According to r²SCAN, rhombohedral V2Nb2PbO11 in R-3m has a V/N of 15.1 Å3/atom.

According to PET-OMAD-S (machine-learned potential), BaSr4Ca in Amm2 has a bulk modulus B_0 of 12 GPa.

According to GGA-PBEsol, a neutral B-on-Ga antisite (site 1 of 4) in Ga4BAs3Sb2 in R3m (40-atom cell, from the pure elements) has a formation energy E_f of 1.71 eV.

According to N12, a Br-on-Se substitution in monoclinic Ge4SeTe3 in Cm (1 in 4) has a ΔE_sub of 0.63 eV.